AgCrS$_{2}$ (silver chromium disulfide) [R3m, #160], neutral point defect V$_\text{Ag}$, under -2% of biaxial strain in the (0001) plane, 28-atom cell
functional: PBEsol
M$_{tot}$ per cell: 20 μ_B
largest atomic spin magnetic moment: 2.509 μ_B

TiTaNb$_{2}$C$_{4}$ [P4mm, #99], point defect W$_\text{Nb}$ (site 2 of 2), 1 in 8
functional: r²SCAN+SOC
D(E) averaged from about 0.4 eV below to about 0.4 eV above E$_{F}$: 0.326 states/eV per atom

Ni2AgIn [P-6m2]
functional: LDA
remark: doubtful: it includes the strain energy of another functional's geometry
E$_{f}$: 0.07 eV atom⁻¹

Ti$_{4}$CN$_{3}$ (010) surface [C2/m, #12], 7.5 Å film
functional: LDA
work function Φ: 3.58 eV

ScGa3Al2N6 [Cm]
functional: r²SCAN+rVV10
computed largest E$_{g}$ near the Fermi energy: 3.050 eV
computed HOMO-LUMO energy gap ΔE$_{HL}$: 3.050 eV

SnGe$_{3}$Si$_{8}$ [C2, #5]
functional: LDA
remark: doubtful: it relaxed to a cell whose proportions differ from the given one's by over 8%
hole conductivity effective mass (directional harmonic mean): 0.163 m0
mixing energy relative to GeSi$_{2}$ and SnSi$_{2}$ in the I-4m2 structure: 9.190 meV per atom

RhCo$_{2}$ (10-10) surface [P-3m1, #164], 9.0 Å film
functional: PBE
surface formation energy: 2.23 J m-2

Ca$_{2}$Cu$_{6}$P$_{5}$ [Fmmm, #69], point defect Hf$_\text{Ca}$, 1 in 4
functional: rev-vdW-DF2
remark: doubtful: it includes the strain energy of another functional's geometry
substitutional energy: 2.20 eV